DFT results

1. bcc Bi: r²SCAN+rVV10 (remark: metallic, and in good metals electrons carry most of the heat) Pugh's ductility index (B/G) 3.46, longitudinal sound velocity v<sub>L</sub> 2.70 km/s, speed of sound (transverse waves) 1.23 km/s, mean sound speed 1.39 km/s, θ<sub>D</sub> 133 K, κ<sub>L</sub>,min 0.29 W/m·K; vs expt.: Bi (R-3m): longitudinal speed of sound = 2.18 km/s (plate (bulk) velocity), transverse speed of sound = 1.1 km/s (polycrystal, 293 K), Debye temperature = 119 K (low-temperature value)
2. monoclinic CaCo<sub>4</sub>(TeO<sub>3</sub>)<sub>4</sub>Cl<sub>2</sub> (C2/c): r²SCAN+U+rVV10 Pugh's ductility index (B/G) 1.97, longitudinal sound velocity v<sub>L</sub> 3.86 km/s, speed of sound (transverse waves) 2.12 km/s, mean sound speed 2.37 km/s, θ<sub>D</sub> 282 K, κ<sub>L</sub>,min 0.72 W/m·K
3. Mg2RhGe (P63/mmc): r²SCAN (remark: metallic, and in good metals electrons carry most of the heat) Pugh's ductility index (B/G) 1.69, longitudinal sound velocity v<sub>L</sub> 5.66 km/s, speed of sound (transverse waves) 3.26 km/s, mean sound speed 3.62 km/s, θ<sub>D</sub> 416 K, κ<sub>L</sub>,min 1.0 W/m·K
4. monoclinic BaMg<sub>3</sub>Al (P2<sub>1</sub>/m): r²SCAN (remark: metallic, and in good metals electrons carry most of the heat) Pugh's ductility index (B/G) 1.56, longitudinal sound velocity v<sub>L</sub> 4.32 km/s, speed of sound (transverse waves) 2.54 km/s, mean sound speed 2.81 km/s, θ<sub>D</sub> 273 K, κ<sub>L</sub>,min 0.56 W/m·K